Simulation summary

* clean Ru(0001), surface Ru atom (bonded to H and 9 Ru; level with the adsorbate-free surface's top heavy atom; one of 3 alike) beside reacted HBr (split into Br (on Ru) and H (on Ru)), coverage 0.99 × 10¹⁴ cm⁻²: r2SCAN+rVV10 (remark: other products may be lower) Ru–H bond length 1.90 angstrom, min. Ru-Ru bond distance 2.58 angstrom, max. Ru-Ru bond distance 2.73 angstrom